Simulation summary

Formula, Method, Result
vapor-phase ligand metathesis of Hf(CH3O)4 with SiH2Cl2 giving Hf(CH3O)3Cl and SiH2ClOCH3, ωB97X-D3(BJ), "distance between the newly bonded Hf and Cl atoms in the first product 2.38 Å; Mayer's bond order for the new hafnium-chlorine bond in the first-listed product 0.97; Hirshfeld atomic charge of hafnium in product 1 0.82 e; Si-O bond length in the second product (bond formed by the reaction) 1.63 Å; Si-O Mayer BO (bond formed, product 2) 1.20; net charge on Si in the second product from Hirshfeld population analysis 0.41 e"
protonolysis reaction HfCl4 + CH3C(O)OH → Hf(CH3C(O)O)Cl3 + HCl in the gas phase, ωB97X-D3(BJ), "first reactant's reacting Hf–Cl bond length 2.31 Å; Mayer's bond order for the reacting hafnium-chlorine bond in the first-listed reactant 1.17; Hf Hirshfeld charge (first reactant) 0.66 e; H–O interatomic distance for the bond undergoing reaction in the second reactant 0.97 Å; H-O Mayer BO (reacting bond, reactant 2) 0.95"